Computed values

| compound | symmetry | method | result |
|---|---|---|---|
| monoclinic LaAu11Ga | C2/m | DFT-r2SCAN | quadrupole coupling size (Ga) 38.4 MHz; highest NQR line (Ga) 19.2 MHz |
| monoclinic Au8GaGe2 | P2/m | DFT-r2SCAN | quadrupole coupling size (Ge) 13.1 MHz; highest NQR line (Ge) 2.09 MHz |
| orthorhombic TiNbAuAl | Pmmm | DFT-r2SCAN | quadrupole coupling size (Nb) 28.1 MHz; highest NQR line (Nb) 4.45 MHz; field gradient Vzz (Al) -2.58 ×10²¹ V/m²; field gradient's asymmetry (Al) 0.33; quadrupole coupling size (Al) 9.14 MHz; highest NQR line (Al) 2.69 MHz |
| orthorhombic ScCoGa2 | Cmcm | DFT-r2SCAN | quadrupole coupling size (Co) 18.6 MHz; highest NQR line (Co) 3.64 MHz; field gradient Vzz (Ga) 6.44 ×10²¹ V/m²; field gradient's asymmetry (Ga) 0.01; quadrupole coupling size (Ga) 26.6 MHz; highest NQR line (Ga) 13.3 MHz |